First-principles data

Calculations on a Hf atom (bonded to 1 H at 1.99 Å and 6 O at 2.09 to 2.20 Å; bonded to the added H; 1.4 Å into the amorphous HfO2 from the interface) at an O vacancy with added H (charge -1; 0.3 Å into the amorphous HfO2 from the interface) in a stack of amorphous HfO2 on amorphous Al2O3 with HSE06 ΔSCF (remark: atoms' shifts narrowly missed their lab check; one small model of the interface; includes a wider rearrangement of the stack; the frozen core made Hf's shifts 21% too large in test molecules) yield a ΔEB(Hf 4f) relative to the same atom in the defect-free system of -0.40 eV.